1. WC-type TaC: DFT (PBEsol) volumetric mass density 14.13 g cm⁻³, ⟨d$_{NN}$⟩ 2.258 Å, a 3.025 Å, c-axis length 2.863 Å, average C-site bond length (6 nearest neighbors) 2.258 Å [experiment: TaC (NaCl type, Fm-3m): density = 14.5 g/cm³ (X-ray density)]